Simulation summary

PBEsol at r2SCAN's lattice predicts that a complex of a substitutional Al impurity at the Ga site and an interstitial F atom in wurtzite GaN (Cs-symmetric defect, net charge +1) has a length of the defect's F-N bond of 1.532 Å and a length of the defect's Al-F bond of 1.825 Å.